DFT results

DD-r2SCAN gives the complex formed by a tungsten-on-hafnium substitution and a magnesium-on-hafnium substitution (WHf–MgHf) in baddeleyite-type HfO2 (most stable geometry for each charge state) (remark: not checked against measurements) a lowest principal value of the elastic dipole (positive if it expands the crystal) (charge 0) of -12.3 eV, a middle principal value of the elastic dipole (positive if it expands the crystal) (charge 0) of -7.9 eV and a highest principal value of the elastic dipole (positive if it expands the crystal) (charge 0) of -7.0 eV.